Calculated properties

AlCl2I* → AlClI* + Cl* on the Al-terminated Ni2Al3(10-11) surface by optB88-vdW//rev-vdW-DF2 (remark: this method puts whole depositions too far uphill) -> reaction energy (each species adsorbed separately) 0.04 eV
amorphous 1:3:2 indium-gallium-zinc oxide, O atom (neighbours Ga at 1.85 Å (which has 4 O), Ga at 1.89 Å (4 O), Ga at 1.98 Å (5 O), In at 2.49 Å (6 O); 2.43 Å from the defect) at an O vacancy (charge +2; the missing O was bonded to 1 In, 2 Ga and 1 Zn; nearest metals In at 2.0 Å, Ga at 2.3 Å, Zn at 2.4 Å, Ga at 2.4 Å and In at 2.7 Å) by LAK with a full core hole on r²SCAN geometries (remark: such values missed their lab check; a learned potential made the glass; includes a lasting rearrangement of the glass) -> shift of the onset of the O K-edge absorption (relative to the same atom without the defect) 0.37 eV, shift of the centroid of the O K-edge absorption (relative to the same atom without the defect) -0.46 eV
amorphous 2:1:3 indium-gallium-zinc oxide, O atom (bonded to 3 In and 1 Zn; 3.79 Å from the defect) at interstitial H (charge +1; as a hydroxyl; nearest metals Zn at 2.3 Å, Ga at 2.5 Å, Ga at 2.6 Å, In at 2.6 Å and In at 2.9 Å) by HSE06 on r²SCAN geometries (remark: such values missed their lab check; a learned potential made the glass) -> quadrupole coupling C_Q of ¹⁷O 2.30 MHz
Sn monomer on Au(100) by transition-state theory on RPBE with r²SCAN+rVV10's prefactor (remark: the same calculation in r2SCAN+rVV10 missed its lab check on barriers) -> rate per path of hopping in the easiest direction (25 °C) 40 s⁻¹, rate per path of hopping in the easiest direction (100 °C) 5800 s⁻¹, rate per path of hopping in the easiest direction (250 °C) 1.7e+06 s⁻¹, rate per path of hopping in the easiest direction (400 °C) 3.9e+07 s⁻¹
an O vacancy in amorphous In2O3 (in cells of 150 atoms), Fermi level at the conduction band minimum, against ½O2 by DD-PBE0 (remark: a learned potential made the glass; not checked against measurements) -> standard deviation over sites of the formation energy (charge +2) 0.43 eV
β-Ga2O3 (C2/m), C on O's site next to S on O's site, in its lowest form at each charge by HSE (remark: not checked against measurements) -> change in formation energy at a hydrostatic volume change of -1.5% (charge 0) 268 meV, change in formation energy at a hydrostatic volume change of +1.5% (charge 0) -264 meV, change in formation energy at -2% biaxial strain in the (001) plane (charge 0) 772 meV, change in formation energy at +2% biaxial strain in the (001) plane (charge 0) -768 meV, change in formation energy at -1% strain under uniaxial stress along [100] (charge 0) 104 meV, change in formation energy at +1% strain under uniaxial stress along [100] (charge 0) -98 meV
amorphous InZnO_x (In/Zn = 1/1), Zn atom (bonded to 4 O; 3.62 Å from the defect) at an O vacancy with one H 2.2 Å away (charge -1; as H on metal; the missing O was bonded to 2 In and 1 Zn; the metals nearest to the vacant site are Zn at 1.7 Å, In at 1.7 Å, In at 1.9 Å, Zn at 3.1 Å and Zn at 3.5 Å) by r²SCAN (remark: such values missed their lab check; a learned potential made the glass; it may ionize in a larger cell; metals trap two of the electrons, and in HSE06 such forms are almost never as stable as charge +1) -> quadrupole coupling C_Q of ⁶⁷Zn 29.4 MHz, field-gradient asymmetry η 0.22
gas-phase ligand exchange TaH3Cp2 + AlH3 → TaH4Cp + AlH2Cp by transition-state theory with Eckart tunneling on PBE0-D3(BJ)//ωB97X-D3(BJ) (remark: not checked against measurements; in ωB97M-V at 300 °C it's limited by the products' separation, so only an upper bound; part of the path wasn't followed, so the barrier may be higher) -> log10 of the rate constant in cm³ molecule⁻¹ s⁻¹ (100 °C, high-pressure limit) -32.2, log10 of the rate constant in cm³ molecule⁻¹ s⁻¹ (200 °C, high-pressure limit) -26.6, log10 of the rate constant in cm³ molecule⁻¹ s⁻¹ (300 °C, high-pressure limit) -22.9, log10 of the rate constant in cm³ molecule⁻¹ s⁻¹ (400 °C, high-pressure limit) -20.4
amorphous 1:1:2 indium-gallium-zinc oxide, O atom (bonded to 1 In, 1 Ga and 1 Zn; 2.78 Å from the defect) at an O vacancy with one H 2.1 Å away (charge -1; as H on metal; the missing O was bonded to 2 Ga and 1 Zn; the metals nearest to the vacant site are Ga at 1.4 Å, Ga at 1.4 Å, Zn at 2.1 Å, In at 3.1 Å and Zn at 3.1 Å) by r²SCAN (remark: such values missed their lab check; a learned potential made the glass; metals trap two of the electrons, and in HSE06 such forms are almost never as stable as charge +1) -> quadrupole coupling C_Q of ¹⁷O 5.16 MHz, field-gradient asymmetry η 0.64
surface reaction SiH3N(CH3)2* → N(CH3)2* + SiH3* over Si-terminated tetragonal WSi2(112) pre-covered by 9.6 adsorbed CO per square nanometre, 1.24 nm² of surface per periodic cell by r²SCAN+rVV10//rev-vdW-DF2 (remark: the same calculation in rev-vdW-DF2 missed its lab check on clean surfaces' barriers; the layer has a lower arrangement that the search missed; the surface itself rearranges; counts from the reactant's rearranged layer; the top may be too high, as its layer is in a higher form than the reactant's; the search may have missed a lower arrangement of the layer; may include a further rebuilding of the surface; the layer is metastable; it binds differently on the clean surface) -> energy of the transition state less that on the clean surface, both relative to the gas 1.56 eV
perovskite BaZrO3 with 1 Mg for Zr and 2 Ta for Zr in 8 formula units, lowest arrangement found, stress-free, space group P4/m, pseudocubic axes a ≤ b ≤ c, single domain at 0 K and fixed strain by LDA (remark: not checked against measurements) -> permittivity between fields of ±1 MV/cm (along b) 48.7, polarization induced by 1 MV/cm (along b) 4.22 μC/cm², energy density stored at 1 MV/cm (along b) 2.10 J/cm³
the L12 Al3Sc(111) / 6 atomic planes of rock-salt TiN(001) / L12 Al3Sc(111) junction, listed from the bottom up, matched at 3:10:3 surface cells, strained by up to 2.3%, close-packed rows parallel, the two leads aligned by GGA-PBEsol (remark: the same calculation in r2SCAN missed its lab check; an idealized interface) -> work of adhesion (between the lower Al3Sc and the TiN) 1.38 J/m²
hexagonal GaN, pair made of Sn incorporated on the Ga sublattice and Cd incorporated on the Ga sublattice, charge +1, spin 1/2, about Cs symmetry, nucleus: Ga with 4 N at 1.93 to 1.95 Å, 1.95 Å from the atom with the most spin by DD-PBE0 on HSE06 geometries -> quadrupole coupling eQVzz/h of ⁶⁹Ga 13.6 MHz, net spin on the atom (in its Voronoi cell) -0.005 electrons
aqueous-phase attack of the OH⁻ ion that cleaves the Si–N bond of Si(OH)3-NH2 (a cluster representing silicon nitride), 2 additional explicit water molecules, 1 M etchant, associative mechanism by DLPNO-CCSD(T)/CBS//B3LYP-D4 plus ωB97M-V/SMD solvation (remark: this method missed its lab check; ωB97M-V's Si-N barriers are far below those from measured etch rates) -> Gibbs energy barrier at 25 °C (largest rise from the reactants or any minimum reached first) 48.2 kJ/mol, log10 of the Eyring rate per bond in s⁻¹ (25 °C, 1 mol/L of etchant) 4.4
Pd(SO4)2(H2O)2²⁻ ion in water solution, square planar, singlet, ligand bound by 2 sulfuryl O; ligand, in any protonation state: sulfate by ωB97M-V/SMD//B3LYP-D4 with no outer waters -> HOMO energy -9.669 eV, LUMO energy (may be a diffuse state) -0.197 eV, continuum solvation energy -845.7 kJ/mol, dipole moment (about the center of mass) 18.94 D
one H2 molecule on free-standing pristine monolayer 1H-WSe2 by HSE06-D3(BJ) on r²SCAN+rVV10 geometries (remark: r2SCAN+rVV10 missed its lab check on the few such cases measured) -> adsorption energy (in its physisorption well, negative if bound) -0.051 eV